Calculated properties

Formula & Space group & System & Method & Remark & Result \\
\hline
In$_{2}$NP & P3m1, #156 & - & PET-OMat-S (machine-learned potential) & - & cell volume per atom 21.0 Å^3/atom \\
Ru-Rh compound Ru$_{7}$Rh & Amm2, #38 & - & DFT (PBEsol) & - & DOS within ~0.2 eV of E$_{F}$ 0.829 states/eV per atom \\
lead zirconium oxide PbZrO$_{3}$ & Pnma, #62 & - & WC & doubtful: it includes the strain energy of another functional's geometry & E$_{form}$ -2.52 eV atom⁻¹ \\
Sn3GeO8 & Cmmm & - & SevenNet-0 (machine-learned potential) & - & E$_{form}$ -1.66 eV atom⁻¹ \\
ordered Ga$_{0.5}$Al$_{0.5}$Sb & R3m, #160 & - & PET-OMAD-S (machine-learned potential) & - & cell volume per atom 28.8 Å^3/atom \\
ordered KI$_{0.5}$Br$_{0.5}$ & P4/mmm, #123 & - & DFT-LDA & - & direction-averaged hole mass m$_{h}$ (harmonic mean) 1.191 m0 \\
platinum nickel germanide PtNiGe$_{2}$ & Pmc2$_{1}$, #26 & (001) biaxial strain, ε = -2.4% & PET-OMat-S (machine-learned potential) & - & cell volume per atom 15.0 Å^3/atom \\
VHfCN & R3m & +2% uniaxial strain along [1-100], other dimensions held & DFT (PBEsol) & - & ⟨d$_{NN}$⟩ 2.143 Å; shortest bond length from N to its first coordination sphere 2.154 Å; maximum distance from N to its first-shell neighbors 2.237 Å \\
HfZrO4 & P21/c & - & HSE06@PBE & - & computed minimum vertical band gap 5.646 eV \\
GeSi$_{2}$O$_{6}$ & C2, #5 & uniaxially strained by +1% along [001] & DFT (PBE) & - & strain energy 0.365 meV/atom; applied uniaxial stress (σ > 0 for tension) 0.862 GPa \\
ordered NiS$_{0.5}$Se$_{0.5}$ & P-6m2, #187 & - & DFT (PBEsol) & - & a 3.524 Å; lattice parameter c 5.118 Å; crystallographic density D$_{x}$ 6.890 g cm⁻³; ⟨d$_{NN}$⟩ 2.391 Å; shortest bond length from Se to its first coordination sphere 2.431 Å; maximum distance from Se to its first-shell neighbors 2.431 Å \\
ordered AlSe$_{0.5}$S$_{0.5}$ & P3m1, #156 & (0001) biaxial strain, ε = -0.8% & HSE06 hybrid DFT & - & computed E$_{g}$ 2.06 eV \\